## ZnInGaO₄ (R3m), Zr incorporated on the In sublattice, ordered model, q = +1, n_def = 1×10²⁰ cm⁻³, T = 300 K, BTE-RTA without phonon-carrier scattering
r²SCAN + T-matrix and Boltzmann transport results
remark: this method missed its lab check on dopants that give free carriers; the defect's scattering is probably a little low; the change in the bonds probably reaches beyond the atoms calculated; the real, disordered material conducts heat much less well
phonon mean free path (below which 50% of the heat is carried): 170 nm